Calculated properties

The (100) surface plane of AlSiP3 (space group Pnma) (d_slab = 11.7 Å) was studied in SCAN (remark: doubtful: the cells may differ in a second way, such as a distortion that only some of them made, so their differences needn't come from the stated change), where its ionization energy equals 5.4 eV.
Within PBEsol, Ba2UMnS4O2 (space group I4/mmm) (remark: doubtful: the gap is so narrow that the bands may be inverted) is found to have a hole mass (harmonic mean over directions) of 1.754 m_e.
A phosphorus dopant on a sulfur site in MoSTe (space group P-6m2) (site fraction 1/8) was studied in HSE06 (remark: doubtful), where its net spin moment of the cell equals 0.500 μB and its largest spin moment on one atom equals 0.053 μB.
Within r2SCAN, a neutral arsenic-on-aluminum antisite (site 1 of 3) in Ga4Al3AsSb6 (space group P1) (42-atom supercell, elemental reference states) is found to have a formation energy of 1.7 eV.
CrTaC2 (space group P4/mmm) was studied in r²SCAN+SOC, where its magnetic moment equals 0.6 μB per atom.
Within HISS, the (10-10) surface plane of HfTiSi (space group P-62m) (d_slab = 18.0 Å) is found to have a density of states within about 0.2 eV of the Fermi level of 0.467 states/eV per atom.
Within r²SCAN+SOC, BaScAs (space group P4/nmm) is found to have a density of states within about 0.2 eV of the Fermi level of 0.830 states/eV per atom.
Within SevenNet-0 (machine-learned potential), Ba2SrTaO6 (space group C2/m) is found to have a bulk modulus of 85 GPa.
Within HISS, the (110) surface of WMn2Si (space group Fm-3m) (4.1 Å film) (remark: doubtful) is found to have a work function of 4.9 eV.
The (101) surface plane of Y2ScCu3 (space group P4/mmm) (d_slab = 9.6 Å) was studied in PBEsol, where its density of states within about 0.2 eV of the Fermi level equals 0.786 states/eV per atom.
Within r2SCAN, the (101) surface plane of paratellurite (tellurium dioxide) (d_slab = 8.1 Å) is found to have an electron affinity of 3.5 eV.
Within mBEEF, CaYPd4Al2 (space group P-6m2) (remark: doubtful: it includes the strain energy of another functional's geometry) is found to have a formation energy of -1.0 eV per atom.